Calculations on ordered Cd0.5Zn0.5Te (P3m1, no. 156) with GW (G₀W₀@PBE) yield a computed band gap of 1.60 eV.
With TPSS, we obtain for cubic hafnium(IV) oxide (Fm-3m, no. 225) a computed band gap of 3.94 eV. Experimentally, HfO2 (phase not stated) has a band gap of 6.0 eV (gate dielectric).